Ba2Si (Pnma), (010) surface, 5.3 Å film by r2SCAN (remark: doubtful: the result may have an error that comes from the set-up or the analysis) → ionization energy 1.99 eV